DFT results

We ran PBEsol on the (101̄) surface plane of scandium nickel arsenide (Sc₂NiAs) (P2₁/m) (no spin) and found that its vacuum work function is 3.1 eV.
We ran r²SCAN on the (101̄) surface plane of zirconium tantalum carbide (ZrTa₅C₆) (C2/m) and found that its specific surface energy is 1.7 J/m2.